First-principles data

Crystal  Functional  Remark  Result
gas-phase reaction MoCl5 + H2O → MoCl4(OH) + HCl  ωB97M-V//PBE0-D3(BJ)  not checked against measurements; the barrier from the reactants' complex may be much higher  single-step enthalpy of the transition state relative to separated reactants at 298 K 17.7 kJ/mol; one-step Gibbs activation energy at 298 K and 1 bar with respect to the free reactants 61 kJ/mol; one-step Gibbs activation energy at 500 K and 1 bar with respect to the free reactants 91 kJ/mol; one-step Gibbs activation energy at 700 K and 1 bar with respect to the free reactants 120 kJ/mol
gas-phase reaction SbH2(NH2) → SbH + NH3  ωB97M(2)//PBE0-D3(BJ)  not checked against measurements; the products need a change of spin  ΔH^‡(298 K), single step 192.2 kJ/mol